{"formula": "MnPd9Ni2", "sg": "P4/mmm, no. 123", "case": "neutral antisite Mn on the Pd sublattice (site 1 of 4), 48-atom cell, from the pure elements", "xc": "r2SCAN meta-GGA", "remark": "doubtful: the cells may be in different spin or electronic states, so their differences needn't come from the stated change", "energy of formation [eV]": -0.94}
{"formula": "CsRbCdHgSb2", "sg": "P3m1", "case": "neutral H interstitial, 24-atom cell, from the pure elements", "xc": "HSE06 hybrid DFT", "remark": "doubtful: it includes the strain energy of another functional's geometry", "energy of formation [eV]": 1.03}
{"formula": "NbWMoCo5", "sg": "Amm2, no. 38", "case": "neutral Nb vacancy defect, 32-atom cell, from the pure elements", "xc": "DFT (PBEsol)", "energy of formation [eV]": 3.02}
{"formula": "In6Ga2Te3Se5", "sg": "P3m1, no. 156", "case": "neutral In vacancy defect (site 4 of 6), 48-atom cell, from the pure elements", "xc": "r²SCAN+D3(BJ)", "energy of formation [eV]": 2.04}
{"formula": "AgRhF5", "sg": "C2/c, no. 15", "case": "neutral F vacancy defect (site 1 of 3), 28-atom cell, from the pure elements", "xc": "SevenNet-0 (machine-learned potential)", "energy of formation [eV]": 2.96}
{"formula": "LaY3As4", "sg": "Cmmm, no. 65", "case": "neutral antisite Y on the La sublattice, 32-atom cell, from the pure elements", "xc": "DFT-LDA", "remark": "doubtful: it includes the strain energy of another functional's geometry", "energy of formation [eV]": 0.07}
{"formula": "Ti3Ta3Si4", "sg": "C2, no. 5", "case": "neutral Ti vacancy defect (site 1 of 2), 30-atom cell, from the pure elements", "xc": "r2SCAN meta-GGA", "energy of formation [eV]": 4.00}
{"formula": "Cu7BiO12", "sg": "Im-3", "case": "neutral Cu vacancy (6-fold site), 40-atom cell, from the pure elements", "xc": "MS-B86bl", "remark": "doubtful: it includes the strain energy of another functional's geometry", "energy of formation [eV]": 3.00}
{"formula": "SnGe13", "sg": "P1", "case": "neutral Ge vacancy (site 2 of 13), 28-atom cell, Sn-rich", "xc": "optB88-vdW", "remark": "doubtful: it includes the strain energy of another functional's geometry", "energy of formation [eV]": 1.79}
{"formula": "Ti3Co", "sg": "Cmcm, no. 63", "case": "neutral O interstitial defect, 24-atom cell, Co-rich", "xc": "HSE06 hybrid DFT", "remark": "doubtful: it includes the strain energy of another functional's geometry", "energy of formation [eV]": -3.67}
{"formula": "MoCo2Al", "sg": "Fm-3m", "case": "neutral Co-on-Mo antisite, 32-atom cell, from the pure elements", "xc": "DFT-LDA", "remark": "doubtful: it includes the strain energy of another functional's geometry", "energy of formation [eV]": 0.24}
{"formula": "NbSn2S6", "sg": "R-3, no. 148", "case": "neutral Li interstitial defect, 36-atom cell, from the pure elements", "xc": "rVV10", "energy of formation [eV]": -2.59}
{"formula": "Sc2Zn2Sn", "sg": "P4/mbm, no. 127", "case": "neutral antisite Sc on the Zn sublattice, 30-atom cell, from the pure elements", "xc": "r2SCAN meta-GGA", "energy of formation [eV]": 1.84}
{"formula": "FePd9Sn2", "sg": "P4/mmm, no. 123", "case": "neutral O interstitial defect, 24-atom cell, from the pure elements", "xc": "DFT (PBEsol)", "energy of formation [eV]": 1.34}
{"formula": "SrLaRu2Si2", "sg": "P4mm, no. 99", "case": "neutral Si vacancy defect (site 2 of 2), 24-atom cell, from the pure elements", "xc": "BEEF-vdW", "energy of formation [eV]": 3.28}
{"formula": "AsP3", "sg": "R3m, no. 160", "case": "neutral As vacancy defect, 64-atom cell, As-rich", "xc": "BEEF-vdW", "remark": "doubtful: it includes the strain energy of another functional's geometry", "energy of formation [eV]": 1.82}
{"formula": "MgAu6Ag", "sg": "P-6m2", "case": "neutral Au vacancy (site 2 of 2), 24-atom cell, from the pure elements", "xc": "HSE06 hybrid DFT", "remark": "doubtful: it includes the strain energy of another functional's geometry", "energy of formation [eV]": 0.67}
{"formula": "Ti2Ir2Co2ZnAl", "sg": "P-4m2, no. 115", "case": "neutral antisite Ir on the Ti sublattice (site 2 of 2), 32-atom cell, from the pure elements", "xc": "DFT (PBEsol)", "energy of formation [eV]": 2.79}
{"formula": "GeSiC3", "sg": "Cm, no. 8", "case": "neutral antisite Si on the Ge sublattice (4-fold site), 30-atom cell, from the pure elements", "xc": "r2SCAN meta-GGA", "energy of formation [eV]": -0.92}
{"formula": "rock-salt scandium nitride", "case": "neutral N vacancy defect, 32-atom cell, Sc-rich", "xc": "DFT (PBEsol)", "energy of formation [eV]": -0.62}
{"formula": "HfPd6Zn5", "sg": "Cmmm, no. 65", "case": "neutral Pd vacancy defect (next to 2 Hf, 4 Pd and 6 Zn), 36-atom cell, from the pure elements", "xc": "r2SCAN meta-GGA", "energy of formation [eV]": 2.01}
{"formula": "Se2S", "sg": "P1, no. 1", "case": "neutral antisite Se on the S sublattice (site 1 of 2), 36-atom cell, S-rich", "xc": "HSE06+D3(BJ)", "remark": "doubtful: it includes the strain energy of another functional's geometry", "energy of formation [eV]": 0.09}
{"formula": "Ta2Nb2MoSe10", "sg": "R3m", "case": "neutral Se vacancy (site 8 of 10), 45-atom cell, from the pure elements", "xc": "vdW-DF", "remark": "doubtful: it includes the strain energy of another functional's geometry", "energy of formation [eV]": 2.26}
{"formula": "Ca2La4As3N2", "sg": "I4/mmm, no. 139", "case": "neutral N vacancy defect, 33-atom cell, from the pure elements", "xc": "HSE06 hybrid DFT", "remark": "doubtful: it includes the strain energy of another functional's geometry", "energy of formation [eV]": 2.98}